{"compound": "KTaO3", "space_group": "C2/c", "system": "substitutional calcium impurity at the potassium site (Ca_K), 1 in 8", "method": "HSE06", "lattice parameter a [angstrom]": 11.45, "unit-cell parameter b [angstrom]": 10.72, "lattice constant c [angstrom]": 5.267, "⟨d⟩ from the doped site to its 5 NNs [angstrom]": 2.348, "per-atom volume change ΔV/V_0 [%]": -1.165}
{"compound": "MnAs2F12", "system": "neutral fluorine monovacancy (V_F) (site 5 of 6) in a sheet, 45-atom cell", "method": "LDA+U", "remark": "doubtful", "EA [eV]": 7.66}